Calculated properties

compound  symmetry  system  functional  result
Fe1 Ru1 Si2  P4/mmm, no. 123  -  HSE12  calculated band gap 0.00 eV
Ag2 Cd1 S4 Sn1  Pm, no. 6  +1.5% uniaxial deformation along [100]  PBEsol  atomic volume 24.0 Å^3/atom
Nb3Rh  Fm-3m  -  PBEsol  electronic DOS in a window of about ±0.2 eV centered on the Fermi energy 0.665 states/eV per atom; avg. Fermi velocity v<sub>F</sub> 3.611 10⁵ m/s
Al4 In1 La2 Sn3  Amm2, no. 38  lattice fixed to that of La<sub>2</sub>InGa<sub>3</sub>Al<sub>4</sub>  LDA  electronic DOS in a window of about ±0.2 eV centered on the Fermi energy 0.439 states/eV per atom